tetragonal CsK$_{2}$RhO$_{2}$ (space group #139), neutral K vacancy defect (VK), 30-atom cell, chemical potentials of the pure elements / MACE-MPA-0 (machine-learned potential) / energy of formation: 0.54 eV
SrAu2ZnSn (space group I-4m2), neutral Sn-on-Au antisite, 25-atom cell, from the pure elements / PET-MAD-S 1.6 (machine-learned potential) / energy of formation: 0.41 eV
Ga5N2As3 (space group C2), neutral N vacancy, 30-atom cell, from the pure elements / LDA (remark: doubtful: it includes the strain energy of another functional's geometry) / energy of formation: 2.79 eV
orthorhombic Ta$_{5}$Ti$_{3}$C$_{8}$ (space group #21), neutral Ti on the Ta site (TiTa) (site 2 of 4), 32-atom cell, chemical potentials of the pure elements / PBEsol / energy of formation: -0.54 eV